{"compound": "a-InZnO (In:Zn = 1:2)", "system": "O atom (bonded to 2 In and 2 Zn; 3.81 Å from the defect) at interstitial H (charge -1; as H on metal; nearest metals Zn at 1.6 Å, In at 1.9 Å, Zn at 2.1 Å, Zn at 2.6 Å and Zn at 3.2 Å)", "method": "r2SCAN", "remark": "not checked against measurements; a learned potential made the glass; usually not the lowest form at this charge; without the cell's charged background, about 0.2 eV higher per unit of positive charge; with the core hole its sign may differ", "initial-state O 1s binding-energy shift (relative to its element's mean in the defect-free film) [eV]": -0.44, "initial-state O 1s binding-energy shift (relative to the same atom without the defect) [eV]": -0.14}
{"compound": "a-InZnO (In:Zn = 2:1)", "system": "O atom (bonded to 3 In and 1 Zn; 3.14 Å from the defect) at interstitial H (charge +1; as a hydroxyl; nearest metals In at 2.6 Å, In at 2.7 Å, In at 3.0 Å, In at 3.1 Å and In at 3.1 Å)", "method": "r2SCAN", "remark": "not checked against measurements; a learned potential made the glass; includes a lasting rearrangement of the glass; without the cell's charged background, about 0.2 eV higher per unit of positive charge; with the core hole its sign may differ", "initial-state O 1s binding-energy shift (relative to its element's mean in the defect-free film) [eV]": -0.23, "initial-state O 1s binding-energy shift (relative to the same atom without the defect) [eV]": 0.00}
{"compound": "amorphous In-Ga-Zn-O (In:Ga:Zn = 3:2:1)", "system": "O atom (bonded to 1 In and 2 Ga; 2.71 Å from the defect) at an O vacancy with one H 2.3 Å away (charge -1; as H on metal; the missing O was bonded to 2 In and 2 Ga; the metals nearest to the vacant site are In at 1.8 Å, Ga at 2.2 Å, In at 2.4 Å, Ga at 2.4 Å and In at 2.8 Å)", "method": "r2SCAN", "remark": "not checked against measurements; a learned potential made the glass; metals trap two of the electrons, and in HSE06 such forms are almost never as stable as charge +1; without the cell's charged background, about 0.2 eV higher per unit of positive charge; with the core hole its sign may differ", "initial-state O 1s binding-energy shift (relative to its element's mean in the defect-free film) [eV]": 0.15, "initial-state O 1s binding-energy shift (relative to the same atom without the defect) [eV]": 0.27}
{"compound": "a-GaZnO (Ga:Zn = 1:1)", "system": "O atom (bonded to 2 Ga and 1 Zn; 3.67 Å from the defect) at interstitial H (charge +1; as a hydroxyl; nearest metals Zn at 2.5 Å, Ga at 2.5 Å, Zn at 2.5 Å, Zn at 2.6 Å and Ga at 2.8 Å)", "method": "r2SCAN", "remark": "not checked against measurements; a learned potential made the glass; includes a lasting rearrangement of the glass; without the cell's charged background, about 0.2 eV higher per unit of positive charge; with the core hole its sign may differ", "initial-state O 1s binding-energy shift (relative to its element's mean in the defect-free film) [eV]": 0.09, "initial-state O 1s binding-energy shift (relative to the same atom without the defect) [eV]": 0.01}
{"compound": "amorphous In-Ga-Zn-O (In:Ga:Zn = 2:1:3)", "system": "O atom (bonded to 2 In and 1 Zn; 3.97 Å from the defect) at an O vacancy holding one H (charge +1; as H on metal; the missing O was bonded to 1 In, 1 Ga and 1 Zn; nearest metals Zn at 1.9 Å, In at 2.2 Å, In at 3.0 Å, Zn at 3.1 Å and Zn at 3.1 Å)", "method": "r2SCAN", "remark": "not checked against measurements; a learned potential made the glass; includes a lasting rearrangement of the glass; without the cell's charged background, about 0.2 eV higher per unit of positive charge; with the core hole its sign may differ", "initial-state O 1s binding-energy shift (relative to its element's mean in the defect-free film) [eV]": -0.15, "initial-state O 1s binding-energy shift (relative to the same atom without the defect) [eV]": 0.13}
{"compound": "amorphous In-Ga-Zn-O (In:Ga:Zn = 1:3:6)", "system": "O atom (bonded to 1 In, 1 Ga and 1 Zn; 2.91 Å from the defect) at an O vacancy with one H 2.9 Å away (charge -1; as H on metal; the missing O was bonded to 1 Ga and 3 Zn; the metals nearest to the vacant site are Zn at 1.7 Å, Ga at 1.7 Å, Zn at 1.7 Å, Zn at 2.6 Å and Zn at 2.9 Å)", "method": "r2SCAN", "remark": "not checked against measurements; a learned potential made the glass; metals trap two of the electrons, and in HSE06 such forms are almost never as stable as charge +1; without the cell's charged background, about 0.2 eV higher per unit of positive charge; with the core hole its sign may differ", "initial-state O 1s binding-energy shift (relative to its element's mean in the defect-free film) [eV]": -0.46, "initial-state O 1s binding-energy shift (relative to the same atom without the defect) [eV]": -0.36}
{"compound": "a-GaZnO (Ga:Zn = 1:2)", "system": "O atom (of a hydroxyl; neighbours Ga at 1.87 Å (which has 4 O), Zn at 2.03 Å (4 O); H at 0.976 Å; 0.98 Å from the defect) at interstitial H (charge -1; as a hydroxyl; nearest metals Ga at 2.3 Å, Zn at 2.4 Å, Ga at 2.6 Å, Ga at 2.7 Å and Zn at 2.8 Å)", "method": "r2SCAN", "remark": "not checked against measurements; a learned potential made the glass; it may ionize in a larger cell; metals trap two of the electrons, and in HSE06 such forms are almost never as stable as charge +1; without the cell's charged background, about 0.2 eV higher per unit of positive charge; with the core hole its sign may differ", "initial-state O 1s binding-energy shift (relative to its element's mean in the defect-free film) [eV]": 0.63, "initial-state O 1s binding-energy shift (relative to the same atom without the defect) [eV]": 0.24}
{"compound": "amorphous In-Ga-Zn-O (In:Ga:Zn = 2:3:1)", "system": "O atom (bonded to 2 In and 1 Ga; 2.71 Å from the defect) at an O vacancy holding one H (charge +1; as H on metal; the missing O was bonded to 1 In, 2 Ga and 1 Zn; nearest metals Ga at 1.8 Å, Zn at 2.2 Å, In at 2.4 Å, Ga at 3.1 Å and Zn at 3.5 Å)", "method": "r2SCAN", "remark": "not checked against measurements; a learned potential made the glass; includes a lasting rearrangement of the glass; without the cell's charged background, about 0.2 eV higher per unit of positive charge; with the core hole its sign may differ", "initial-state O 1s binding-energy shift (relative to its element's mean in the defect-free film) [eV]": -0.06, "initial-state O 1s binding-energy shift (relative to the same atom without the defect) [eV]": -0.04}